Calculated properties

Formula; Space group; System; Method; Remark; Mean clamped-ion dielectric constant; Directionally averaged long-wavelength refractive index
CdZn3S2Se2; P3m1, no. 156; (0001) in-plane biaxial strain of -3.6%, no out-of-plane cell relaxation; DFT-PBE; doubtful; 6.907; 2.628